{"compound": "cubic MgIn7", "space_group": "Fm-3m, cubic", "system": "neutral Mg_In center (next to 12 In), 32-atom cell, Mg-rich", "method": "DFT-HSE06", "remark": "doubtful: it includes the strain energy of another functional's geometry", "defect formation energy [eV]": -0.3}
{"compound": "V2HfTa2C5", "space_group": "R3m", "system": "neutral V vacancy (site 1 of 2), 40-atom cell, from the pure elements", "method": "r2SCAN-L", "remark": "doubtful: it includes the strain energy of another functional's geometry", "defect formation energy [eV]": 4.4}
{"compound": "trigonal Al3N2As", "space_group": "P3m1, trigonal", "system": "neutral Al_i center, 48-atom cell, from the pure elements", "method": "DFT-HSE06", "remark": "doubtful: it includes the strain energy of another functional's geometry", "defect formation energy [eV]": 2.8}
{"compound": "johachidolite CaAlB3O7", "system": "neutral Vac_B center (site 1 of 2), 48-atom cell, from the pure elements", "method": "MACE-MPA-0 (machine-learned potential)", "defect formation energy [eV]": 10.7}
{"compound": "rhombohedral Ni2CuAl5", "space_group": "R3m, rhombohedral", "system": "neutral Vac_Ni center (12-fold site), 32-atom cell, from the pure elements", "method": "DFT-PBEsol", "defect formation energy [eV]": 1.3}
{"compound": "orthorhombic SrMgCu10", "space_group": "Pmmm, orthorhombic", "system": "neutral Vac_Cu center (site 4 of 5), 24-atom cell, from the pure elements", "method": "DFT-HSE06", "remark": "doubtful: it includes the strain energy of another functional's geometry", "defect formation energy [eV]": 0.5}
{"compound": "SbSe", "space_group": "C2/m", "system": "neutral Sb vacancy, 36-atom cell, Sb-rich", "method": "r2SCAN+D3(BJ)", "defect formation energy [eV]": 0.6}
{"compound": "monoclinic YIn3", "space_group": "C2/m, monoclinic", "system": "neutral Vac_Y center (site 2 of 2), 36-atom cell, In-rich", "method": "DFT-r2SCAN", "defect formation energy [eV]": 0.1}
{"compound": "orthorhombic NbMo5PtAg", "space_group": "Pmm2, orthorhombic", "system": "neutral Mo_Nb center, 32-atom cell, from the pure elements", "method": "DFT-PBEsol", "defect formation energy [eV]": 0.3}
{"compound": "rhombohedral ordered In0.375Al0.625P", "space_group": "R3m, rhombohedral", "system": "neutral Vac_P center (site 3 of 8), 48-atom cell, from the pure elements", "method": "PET-OMat-S (machine-learned potential)", "defect formation energy [eV]": 1.9}
{"compound": "tetragonal BaInP", "space_group": "P4/nmm, tetragonal", "system": "neutral In_Ba center, 24-atom cell, from the pure elements", "method": "DFT-HSE06", "remark": "doubtful: it includes the strain energy of another functional's geometry", "defect formation energy [eV]": 3.1}
{"compound": "monoclinic KCN4HO5", "space_group": "Cc, monoclinic", "system": "neutral Vac_N center (site 3 of 4), 24-atom cell, from the pure elements", "method": "PET-OMat-S+D3(BJ) (machine-learned potential)", "defect formation energy [eV]": 2.1}
{"compound": "monoclinic ordered In0.5Al0.5P0.375As0.625", "space_group": "Cm, monoclinic", "system": "neutral P_As center (site 2 of 5), 32-atom cell, from the pure elements", "method": "DFT-HSE06", "remark": "doubtful: it includes the strain energy of another functional's geometry", "defect formation energy [eV]": 0.0}
{"compound": "tetragonal InSb2O4Br", "space_group": "P4/mmm, tetragonal", "system": "neutral Vac_O center, 32-atom cell, from the pure elements", "method": "r2SCAN+rVV10", "defect formation energy [eV]": 4.5}
{"compound": "tetragonal HfRhPtZn", "space_group": "I-4m2, tetragonal", "system": "neutral Vac_Zn center, 32-atom cell, from the pure elements", "method": "MS-B86bl", "remark": "doubtful: it includes the strain energy of another functional's geometry", "defect formation energy [eV]": 2.0}
{"compound": "RbAuS2O8", "space_group": "P-1", "system": "neutral O vacancy (site 1 of 4), 36-atom cell, from the pure elements", "method": "DFT-PBEsol", "defect formation energy [eV]": 1.4}
{"compound": "tetragonal Ga6AlAs5Sb2", "space_group": "I-4m2, tetragonal", "system": "neutral As_Sb center, 28-atom cell, from the pure elements", "method": "SevenNet-l3i5 (machine-learned potential)", "defect formation energy [eV]": -0.5}
{"compound": "monoclinic MgMn2Cl6", "space_group": "C2/m, monoclinic", "system": "neutral Vac_Cl center (next to 3 Mn), 36-atom cell, from the pure elements", "method": "DFT-r2SCAN", "remark": "not the ground state; doubtful: it includes the strain energy of another functional's geometry", "defect formation energy [eV]": 3.9}
{"compound": "monoclinic LiCa2RuO6", "space_group": "P2_1/c, monoclinic", "system": "neutral Vac_Li center, 40-atom cell, from the pure elements", "method": "DFT-HSE06", "remark": "doubtful: it includes the strain energy of another functional's geometry", "defect formation energy [eV]": 5.1}
{"compound": "monoclinic Ga3Al3AsSb5", "space_group": "Pm, monoclinic", "system": "neutral Sb_Al center (next to 1 As and 3 Sb), 24-atom cell, from the pure elements", "method": "PET-MAD-S 1.6 (machine-learned potential)", "defect formation energy [eV]": 2.0}
{"compound": "tetragonal Nb2In", "space_group": "I4/mmm, tetragonal", "system": "neutral In_Nb center, 27-atom cell, Nb-rich", "method": "PET-OMAD-S (machine-learned potential)", "defect formation energy [eV]": 0.3}
{"compound": "Ta2Mo", "space_group": "P-3m1", "system": "neutral Mo vacancy, 36-atom cell, Ta-rich", "method": "DFT-HSE06", "remark": "doubtful: it includes the strain energy of another functional's geometry", "defect formation energy [eV]": 3.7}
{"compound": "orthorhombic ordered Mg0.125Cd0.125Hg0.75Se", "space_group": "Amm2, orthorhombic", "system": "neutral Vac_Se center (next to 1 Cd and 3 Hg), 32-atom cell, from the pure elements", "method": "MACE-MPA-0 (machine-learned potential)", "defect formation energy [eV]": 1.3}
{"compound": "cubic CaLaPdCu", "space_group": "F-43m, cubic", "system": "neutral Vac_Ca center, 32-atom cell, from the pure elements", "method": "DFT-PBEsol", "remark": "doubtful", "defect formation energy [eV]": 2.0}